First-principles data

Formula	Case	Theory	Remark	Result
Cr(CO)6/NiSi(010), clean surface, Pnma setting (b shortest)	coverage 0.89 per nm², reacted: split into CrC5O5 (on Ni and Si) and CO (on Ni), 1 Cr-C bond opened	vdW-DF2	not checked against measurements; the thin slab distorts; the surface is metastable, as it has a lower form; other products may be lower	reactive adsorption energy from the gas (negative if exothermic) -0.30 eV
the 180° domain wall on (100) in polar orthorhombic (Pca21) ZrO2	with the tetragonal pattern reversed and the polar layers in register, strained across the polar axis by 0% along a and +3% along b	HSE06 on r²SCAN+rVV10 geometries	not checked against measurements	calculated band gap (of a single domain, on the supercell's k-mesh) 5.44 eV; calculated band gap (with the walls, on the supercell's k-mesh) 5.46 eV; valence band edge relative to a single domain's -0.02 eV; conduction band edge relative to a single domain's 0.00 eV